Computed values

* PdSrLi (P6$_3$/mmc): r²SCAN mean atomic volume 24.1 Å³/atom
* Sn$_2$Sc$_2$La$_2$C (I4/mmm): GGA-PBEsol magnetic moment 0.00 μ_B/atom
* V$_{O3}$ (threefold site) adjacent to Nb and Si in HfO$_2$ with Δμ(O) = −3.4 eV: HSE relaxation energy of the first added electron 0.992 eV, optical trap depth of the first electron 3.68 eV, defect correlation energy U 0.851 eV, BE 0.620 eV
* In$_4$AsP$_2$Sb under −1.3% strain: HSE with spin-orbit coupling, exact exchange interpolated by composition intervalley separation from Γ to the lowest X or L valley 0.836 eV
* NbS2Cl2 (C2/m): r²SCAN+rVV10 calculated density 3.50 g/cm^3, formation energy ΔE$_{cp}$ relative to the most competing phases -52 meV/atom, E$_{coh}$ per atom 4.39 eV/atom; vs expt.: density = 3.45 g/cm³ (monoclinic, X-ray density)
* RbGaH$_2$P$_2$O$_6$ (P$\bar{3}$m1): r²SCAN ΔH$_f$ -1.87 eV/atom
* WIr2 (P21/m): DFT-LDA calculated density 22.14 g/cm^3, density of states at the Fermi level 0.42 per eV per atom
* Ga-doped Si (10^20.04 cm⁻³) grown at 850 °C: VASP (PBEsol with hybrid band edges) (remark: in holes, at the solubility limit) log10 of the doping limit in cm⁻³ 19.35
* CuEu (Pm$\bar{3}$m), (110) face: RPBE dissociation barrier of adsorbed NH$_3$ (RPBE) 0.98 eV, dissociative adsorption barrier of gas-phase NH$_3$ (RPBE) 0.53 eV, E$_{ads}$(dissociated NH$_3$, adjacent fragments, RPBE) -0.41 eV, transition-state energy E$_{TS}$ for dissociative adsorption of NH$_3$ with the RPBE functional 0.53 eV, ΔE$_{ads}$ of undissociated NH$_3$ at the RPBE level -0.45 eV
* Al$_3$Ni$_2$Th (P6/mmm), (10$\bar{1}$0) face: r²SCAN adsorption energy of intact CH$_4$ (r²SCAN) -0.14 eV, r2SCAN final-state (FS) energy of CH$_4$ split into neighbouring adsorbates -0.43 eV
* EuTl2As2 (R-3m, no. 166): r²SCAN+rVV10 largest local moment 6.78 μ_B, absolute spin polarisation at the Fermi level 76 %
* CaPtH4 (I4/mcm, no. 140): HSE theoretical minimum vertical gap between the valence and conduction bands 3.62 eV
* CrGa$_2$GeO$_8$ (Amm2): r²SCAN magnetic moment 0.00 μ_B/atom
* AlN grown at 1400 °C with anion share 1, incorporating 35% GaN and 10^15 magnesium atoms per cm³: VASP (PBEsol) acceptor ionization energy 0.240 eV
* PaCu$_3$S$_4$ (P$\bar{4}$3m): r²SCAN+rVV10 mean atomic volume 22.7 Å³/atom
* CdCs$_3$H$_5$ (I4/mcm): r²SCAN+rVV10 theoretical E$_g$ 2.92 eV
* Cu$_2$Ca$_2$NaSi$_2$ (Immm): r²SCAN mean atomic volume 22.8 Å³/atom
* layer of wurtzite-phase BN 10 micrometres thick containing 2 × 10¹⁵ dopants per cubic centimetre: VASP (PBE) BV 4360 V, drift velocity of electrons at breakdown 1.50 10⁷ cm/s, threshold energy for hole-initiated impact ionization 7.24 eV
* TiO$_2$(B) (C2/m): r²SCAN+rVV10 calculated density 3.74 g/cm^3, formation energy ΔE$_{cp}$ relative to the most competing phases 13 meV/atom, E$_{coh}$ per atom 6.90 eV/atom; vs expt.: density = 3.73 g/cm³ (TiO2(B), monoclinic); TiO2 (rutile, P42/mnm): cohesive energy = 6.63 eV per atom
* Si: silicon with 1 C, 2 O and 1 H added, and 1 Si removed, structure 3b3952: our DFT code (PBEsol) E − E$_{start}$ -1.61 eV
* ordered PdIn$_{0.25}$Al$_{0.75}$ (P2$_1$), (100) face: learned potential, on a structure that it relaxed and DFT didn't hydrogen adsorption energy predicted by a machine-learning interatomic potential on a structure optimised by the potential rather than by DFT 0.22 eV, E$_{ads}$ of CO (MLIP energy and geometry, no DFT relaxation) -0.75 eV, machine-learning force field (MLFF) ΔE$_{ads}$(H) − ΔE$_{ads}$(CO) after MLFF relaxation with no DFT refinement 0.97 eV
* Ir$_2$PaB$_2$C (I4/mmm), hydrogen interstitial: r²SCAN H–host binding energy for a single guest atom -0.56 eV, volume change on inserting one H atom 2.3 Å^3, Δμ$_{tot}$ of the cell upon incorporation of a single H atom -1.27 μ_B
* Cs3Cu4Se4 (P2/m): GGA-PBE mean atomic volume 29.9 Å³/atom
* InAsO$_4$ (I4$_1$/a): r²SCAN+rVV10 electron DOS mass 0.23 m_0, minimum directional electron effective mass 0.23 m_0, heaviest principal electron mass 0.25 m_0, energy separation to the next conduction band at the CBM 4.17 eV, hole DOS mass 15.34 m_0, hole effective mass in the lightest direction 3.23 m_0